{"compound": "RuCuCo10", "space_group": "Cm", "method": "DFT-PBEsol", "density [g cm⁻³]": 9.772, "nearest-neighbor distance averaged over all atoms [Å]": 2.440, "cell length a [Å]": 4.969, "b-axis lattice constant [Å]": 7.983, "length of lattice vector c [Å]": 6.578, "β (conventional cell) [°]": 100.9}
{"compound": "RuLi4O4", "space_group": "I4/m", "method": "DFT (r2SCAN)", "density [g cm⁻³]": 3.507, "nearest-neighbor distance averaged over all atoms [Å]": 1.902, "cell length a [Å]": 7.557, "length of lattice vector c [Å]": 3.198, "mean Ru-site bond distance (CN = 4) [Å]": 1.913}
{"compound": "Mn4MoTi", "space_group": "F-43m", "system": "under biaxial strain of -1.6% in the (001) plane", "method": "DFT (r2SCAN)", "density [g cm⁻³]": 8.280, "nearest-neighbor distance averaged over all atoms [Å]": 2.428, "shortest bond length from Mo to its first coordination sphere [Å]": 2.730, "maximum first-shell bond length around molybdenum [Å]": 2.873, "lattice strain perpendicular to the (001) planes [%]": 2.401}
{"compound": "ScKC2O6", "space_group": "R-3", "method": "DFT (r2SCAN)", "density [g cm⁻³]": 2.644, "nearest-neighbor distance averaged over all atoms [Å]": 1.516, "cell length a [Å]": 5.052, "length of lattice vector c [Å]": 17.39, "mean Sc-site bond distance (CN = 6) [Å]": 2.097}
{"compound": "NbSrS3", "space_group": "Pm-3m", "method": "DFT (r2SCAN)", "density [g cm⁻³]": 4.058, "nearest-neighbor distance averaged over all atoms [Å]": 2.619, "cell length a [Å]": 4.838, "mean S-site bond distance (CN = 2) [Å]": 2.419}
{"compound": "Ni2CuSe4", "space_group": "C2/m", "method": "DFT (r2SCAN)", "density [g cm⁻³]": 6.762, "nearest-neighbor distance averaged over all atoms [Å]": 2.428, "cell length a [Å]": 12.39, "b-axis lattice constant [Å]": 3.643, "length of lattice vector c [Å]": 6.231, "β (conventional cell) [°]": 119.9}
{"compound": "AmO2", "space_group": "Fm-3m", "system": "under biaxial strain of +0.75% in the (001) plane", "method": "DFT-PBEsol", "density [g cm⁻³]": 11.96, "nearest-neighbor distance averaged over all atoms [Å]": 2.315, "shortest bond length from O to its first coordination sphere [Å]": 2.315, "maximum first-shell bond length around oxygen [Å]": 2.315, "lattice strain perpendicular to the (001) planes [%]": -0.501, "experiment": "unstrained AmO2 (cubic, Fm-3m): density 11.68 g/cm³ (298 K)"}
{"compound": "TcTlCsFCl5", "space_group": "P4mm", "method": "DFT (r2SCAN)", "density [g cm⁻³]": 4.275, "nearest-neighbor distance averaged over all atoms [Å]": 2.502, "cell length a [Å]": 7.180, "length of lattice vector c [Å]": 9.515}